DFT results

formula; system; method; remark; isotropic part of the ²⁹Si hyperfine tensor [MHz]; ²⁹Si anisotropic hyperfine parameter b (with A∥ = a + 2b) [MHz]
Si-I; point defect As_i, charge 0, spin 1/2, about Cs symmetry, nucleus: Si with 4 Si at 2.32 to 2.36 Å, 4.72 Å from the atom with the most spin, mean of 2 alike; r2SCAN on HSE06 geometries; the isotropic part lacks core polarization; -48.1; -4.43